compound; case; functional; remark; result
3-layer stack of BN in Ab Bc Ab stacking; site order: bottom to top, uppercase = anion; optB86b-vdW; not checked against measurements; "van der Waals gap between the facing atomic planes of layers 1 and 2 from the bottom 3.259 Å; van der Waals gap between the facing atomic planes of layers 2 and 3 from the bottom 3.259 Å"
5-layer stack of WS2 in AbA CaC BcB CaC AbA stacking; site order: bottom to top, uppercase = anion; r2SCAN+rVV10; -; "van der Waals gap between the facing atomic planes of layers 1 and 2 from the bottom 3.130 Å; van der Waals gap between the facing atomic planes of layers 2 and 3 from the bottom 3.121 Å; van der Waals gap between the facing atomic planes of layers 3 and 4 from the bottom 3.121 Å; van der Waals gap between the facing atomic planes of layers 4 and 5 from the bottom 3.130 Å"
MoSe2/MoSe2/WSe2 trilayer (bottom to top) with AbA BaB AcA stacking; registry given bottom first, anions in caps, strained to a shared lattice constant a; rev-vdW-DF2; not checked against measurements; "van der Waals gap between the facing atomic planes of layers 1 and 2 from the bottom 3.163 Å; van der Waals gap between the facing atomic planes of layers 2 and 3 from the bottom 3.174 Å"
4-layer-thick MoS2 film with an AbA–CaC–AcA–CaC stacking pattern; site order: bottom to top, uppercase = anion; optB86b-vdW; not checked against measurements; "van der Waals gap between the facing atomic planes of layers 1 and 2 from the bottom 3.043 Å; van der Waals gap between the facing atomic planes of layers 2 and 3 from the bottom 3.058 Å; van der Waals gap between the facing atomic planes of layers 3 and 4 from the bottom 3.059 Å"